Computed values

compound; system; theory; remark; result
a Si dangling bond (backed by three C) with added Br near the interface of SiO2 on the polar faces of 4H-SiC; 0.8 Å into the 4H-SiC from interface 1, the Si face, (0001), of 4H-SiC against SiO2; HISS; "one site in one model; the site was built around H, so may be tight; a lower structure may be missing; its depth differs with its charge; not checked against measurements"; "passivation reaction energy Er w.r.t. Br2 molecules, with the Fermi energy at the centre of the 4H-SiC band gap (negative values exothermic) -0.59 eV; passivation energy using HBr, liberating 1/2 H2, negative when exothermic, with EF at gap centre of 4H-SiC -0.03 eV"
a Si dangling bond (backed by two O and one Si) with added Br near the interface of SiO2 on Si(001) (model 2); 0.9 Å into the amorphous SiO2 from interface 1; HISS; "one site in one model; the defect moves or rebonds away from this site; the site was built around H, so may be tight; a lower structure may be missing; its depth differs with its charge; not checked against measurements"; "ΔE_pass (molecular Br2 reference, EF at Si midgap, negative if exothermic) -1.29 eV; reaction energy ΔE of defect + HBr → passivated defect + 1/2 H2 (Fermi level at Si midgap, negative when exothermic) -0.72 eV"